Simulation summary

HSE06 ΔSCF on r2SCAN+rVV10 geometries gives an N atom (in C4H12NO3Si; bonded to H, C and Si; accepting an H bond from O, donating an H bond to O) of the adsorbed product of the step O-SiH2(NHtBu)* + O3 → O-SiH(NHtBu)(OOOH)* (earlier: SiH2(NHtBu)2 binds at O-H and loses NHtBu as tBuNH2) on silanol-terminated SiO2 (α-cristobalite, (101) face) with 4.9 single ≡Si–OH sites per nm² (adsorbed at a surface density of 0.61 × 10¹⁴ per cm²) (remark: its lab check passed, but had no case like this; the product may have lower forms) a N 1s binding energy (referenced to the vacuum level of the adsorbate-free surface, calibrated to one measured line) of 404.27 eV. r2SCAN ΔSCF on r2SCAN+rVV10 geometries gives an N atom (bonded to 3 Si) of intact adsorbed trisilylamine on fluorinated monoclinic HfO2(-111), with 18.3 F per nm² (coverage 0.76 per nm²) (remark: its lab check passed, but had no case like this; the surface is metastable, as it has a lower form; a bond of the surface opens) a N 1s binding energy (referenced to the vacuum level of the adsorbate-free surface, calibrated to one measured line) of 403.71 eV. r2SCAN ΔSCF on r2SCAN+rVV10 geometries gives a surface N atom (bonded to H and 3 Al; level with the adsorbate-free surface's top heavy atom) beside the adsorbed product of the step N2H4 → NHNH2* + H* (N2H4 dissociates at a bond to H) on bare AlN(10-10) (coverage 1.08 per nm²) (remark: its lab check passed, but had no case like this; the product may have lower forms) a N 1s binding energy (referenced to the vacuum level of the adsorbate-free surface, calibrated to one measured line) of 402.28 eV, a N 1s core-level shift with respect to the substrate line of 1.17 eV, a N 1s core-level shift excluding final-state screening, relative to the same line of the substrate of 0.44 eV and a final-state contribution to the N 1s core-level shift relative to the substrate peak of 0.73 eV.